Simulation summary

Q: What does r²SCAN give for Pb2ZnSnSe4 in R-3m (remark: doubtful: the gap is so narrow that the bands may be crossed or inverted)?
A: The calculated band gap is 0.11 eV.

Task: estimate the GGA-PBEsol result for tetragonal LaSeF.
Answer: elastic constant C13 69.84 GPa, elastic constant C33 121.2 GPa, elastic constant C44 45.25 GPa, Poisson's ratio (Hill average) 0.298, longitudinal speed of sound in a polycrystal 4.738 km/s and transverse speed of sound in a polycrystal 2.540 km/s

Task: estimate the TM result for Al2AsSb in P3m1 (+0.5% biaxial strain in the (0001) plane).
Answer: energy relative to the unstrained cell 0.549 meV/atom and mean in-plane stress, positive in tension 0.685 GPa

Task: estimate the MS-PBEl result for Cs2AgAuTiS4 in C222.
Answer: volume 29.0 Å³ per atom

Task: estimate the LAK result for monoclinic NaAgFeBr4 in P2/m, no. 10.
Answer: density of states within about 0.4 eV of the Fermi level 0.363 states/eV per atom, spin polarisation near the Fermi level -100 % and largest spin moment on one atom 3.622 μB

Q: What does optB88-vdW give for Ba5Te3SSe in Cm (remark: doubtful: it includes the strain energy of another functional's geometry)?
A: The formation energy is -2.03 eV per atom.

Task: estimate the r²SCAN+SOC result for orthorhombic Ta5VPd4 in Cmmm, no. 65.
Answer: formation energy -0.29 eV per atom

Q: What does PET-OMat-S (machine-learned potential) give for L10 NiPd?
A: The elastic constant C44 is 102.7 GPa, the Poisson's ratio (Hill average) is 0.333, the longitudinal speed of sound in a polycrystal is 5.025 km/s, the transverse speed of sound in a polycrystal is 2.513 km/s and the elastic Debye temperature is 355.4 K.

Task: estimate the HSE result for In5GaN2P2As2 in P1.
Answer: calculated band gap 0.00 eV

Task: estimate the LDA result for monoclinic SrO4 in P2/m, no. 10 (remark: without LO-TO splitting).
Answer: highest zone-center phonon 1358 cm⁻¹

Task: estimate the r²SCAN+rVV10 result for Hf2SnS2Se4 in P3m1 (+3% biaxial strain in the (0001) plane).
Answer: calculated band gap 0.83 eV

Task: estimate the r²SCAN result for tetragonal CrNi4 in I4/m, no. 87.
Answer: density of states within about 0.4 eV of the Fermi level 1.281 states/eV per atom and highest zone-centre vibration of the computed cell 292.3 cm⁻¹

Task: estimate the GGA-PBEsol result for SrTe in P63/mmc (-2.4% uniaxial strain along [11-20]).
Answer: energy relative to the unstrained cell 2.906 meV/atom and uniaxial stress, positive in tension -1.056 GPa

Q: What does GGA-PBEsol give for monoclinic LuScTi2O7 in C2, no. 5 (remark: doubtful)?
A: The hole mass (harmonic mean over directions) is 1.747 m_e.

Task: estimate the HSE result for rhombohedral Pb3SnO6 in R-3, no. 148 (at 6 GPa).
Answer: volume 13.7 Å³ per atom

Q: What does r²SCAN-L give for tetragonal BaAu2BAs in I4mm, no. 107?
A: The density of states within about 0.2 eV of the Fermi level is 0.309 states/eV per atom.